DFT results

* K5AgSe3 in P-62m: HSE06@PBE computed smallest direct gap 1.977 eV
* MgZnHf2O6 in R3: LDA computed smallest direct gap 4.607 eV
* SrZrO3 (strontium zirconium oxide) in R3m, cell parameters taken from SrTiO3: HSE06 computed smallest direct gap 5.574 eV
* zinc-blende aluminum arsenide, uniaxial [111] strain of +0.75%: RPBE computed smallest direct gap 1.962 eV [experiment: unstrained AlAs (F-43m): smallest direct gap 3.13 eV]
* Mg2CdZnO4 in Pmm2: PBE0 computed smallest direct gap 4.532 eV
* ordered RuGe0.25Si0.75 in R3: PBEsol0 (remark: doubtful: the step to a band edge, which was taken from another method's bands, may not hold here) computed smallest direct gap 1.361 eV
* In3N4Y in Cmmm: HSE06 computed smallest direct gap 0.553 eV
* GeBi3SbTe7 in P3m1, +2.4% biaxial strain in the (0001) plane: HSE06@PBE computed smallest direct gap 0.618 eV
* ordered In0.5Ga0.5S0.5Se0.5, nanosheet: LDA computed smallest direct gap 1.678 eV
* 10H-silicon carbide in P3m1: GGA-PBEsol computed smallest direct gap 3.003 eV [experiment: SiC (3C, F-43m): smallest direct gap 5.8 eV (X5v-X1c critical point transition, assigned with band calculation, reflectivity)]
* CdO2Sn in P4mm, cell parameters taken from MgSnO2: PBE+D3(BJ) computed smallest direct gap 0.937 eV
* CaO2 in I4/mmm: r²SCAN computed smallest direct gap 3.699 eV